Calculated properties

RPBE predicts that Cr at the Cu/TiN coincidence phase boundary with (111) planes facing each other and N-terminated TiN (Γ = 1/0.66 atoms/nm², 4:3 interface supercell, twisted by 30°, TiN lattice strained -2.4% and -2.4%) (remark: not checked against measurements; an idealized interface, with no sites tried inside the TiN; the two sides sheared, so it depends on the coverage) has a min E_seg vs. substitutional solute in bulk Cu (E_seg < 0: segregation favored) of -1.30 eV.